HSE06 hybrid DFT run on α-Al2O3 (R-3c), Ca on Al's site next to Ga on Al's site, charge 0, spin 1/2, about C1 symmetry, nucleus: Al with 6 O at 1.81 to 2.03 Å, 2.0 Å from the atom with the most spin finished: ²⁷Al CQ = 4.95 MHz, electric field gradient asymmetry parameter = 0.26, Voronoi atomic spin population ρ = -0.007 electrons, integrated s spin density inside the atomic PAW sphere = -0.002 electrons, PAW-sphere p spin population of the atom = -0.003 electrons, d-projected spin magnetization within the atom's PAW sphere = -0.002 electrons
PBEsol on HSE06 geometries run on wurtzite AlN (P63mc), Mn on Al's site, charge +2, spin 1, about C3v symmetry, nucleus: Al with 4 N at 1.89 Å, 5.02 Å from the atom with the most spin finished: ²⁷Al CQ = -0.08 MHz, Voronoi atomic spin population ρ = 0.000 electrons